| formula | space group | case | theory | remark | E_surf [J/m2] |
|---|---|---|---|---|---|
| Ti2TaZn(110) | P4/mmm, No. 123 | 4.5 Å thick layer | r2SCAN | - | 2.1 |
| Ni2PtF8(001) | C2/m, No. 12 | 12.5 Å thick layer | HSE06 | not the ground state | 0.1 |
| B4PAs2Sb | Cm | (010) surface, 8.5 Å film | r2SCAN | - | 1.5 |
| CoNiInSb(100) | P21, No. 4 | 14.6 Å thick layer | LDA | doubtful: it includes the strain energy of another functional's geometry | 0.9 |